First-principles data

PBEsol run on Ti2Al2GeO9 [C2/m], phosphorus substitutional on oxygen (site 3 of 7), sublattice concentration 1/18 (remark: doubtful) finished: total magnetic moment per cell = 0.500 μ_B, highest spin moment of any atom = 0.215 μ_B
LAK run on Ag3VSSe3 [R3m], Cl substituting for S, 1 in 4 finished: total magnetic moment per cell = 1 μ_B, highest spin moment of any atom = 1.314 μ_B
PBEsol run on CrNiF6 [R-3], O substituting for F, 1 in 24 finished: total magnetic moment per cell = 1 μ_B, highest spin moment of any atom = 1.761 μ_B
LDA run on scheelite-type yttrium orthovanadate [I4_1/a], phosphorus substitutional on oxygen, sublattice concentration 1/16 finished: total magnetic moment per cell = 1 μ_B, highest spin moment of any atom = 0.655 μ_B
PBEsol run on GaInO3 II, chromium substitutional on indium, sublattice concentration 1/6 finished: total magnetic moment per cell = 3 μ_B, highest spin moment of any atom = 2.571 μ_B
r2SCAN+rVV10 run on BiFe2NaO6 [R3], neutral missing iron atom (site 1 of 2), 40-atom supercell finished: total magnetic moment per cell = 24 μ_B, highest spin moment of any atom = 3.433 μ_B
EV93 run on AlIn2ScO6 [C2/m], manganese substitutional on scandium, sublattice concentration 1/4 finished: total magnetic moment per cell = 3.999 μ_B, highest spin moment of any atom = 3.652 μ_B
r2SCAN run on Fe2YO4 [C2/m], neutral missing yttrium atom, 28-atom supercell (remark: doubtful) finished: total magnetic moment per cell = 0.441 μ_B, highest spin moment of any atom = 3.750 μ_B
AM05 run on AlGa2In4P7 [R3m], neutral missing phosphorus atom (site 3 of 7), 42-atom supercell (remark: doubtful) finished: total magnetic moment per cell = 0.455 μ_B, highest spin moment of any atom = 0.087 μ_B
PBEsol run on MgPd3O6 [Cmmm], Au substituting for Pd (6-fold site), 1 in 12 (remark: doubtful) finished: total magnetic moment per cell = 0.332 μ_B, highest spin moment of any atom = 0.086 μ_B
mBEEF run on LiF2H [P6_3/mmc], neutral hydrogen self-interstitial, 32-atom supercell finished: total magnetic moment per cell = 1 μ_B, highest spin moment of any atom = 0.409 μ_B
r2SCAN+rVV10 run on TiMn2S6 [P-3m1], neutral S vacancy (site 2 of 3), 36-atom cell finished: total magnetic moment per cell = 25.96 μ_B, highest spin moment of any atom = 3.547 μ_B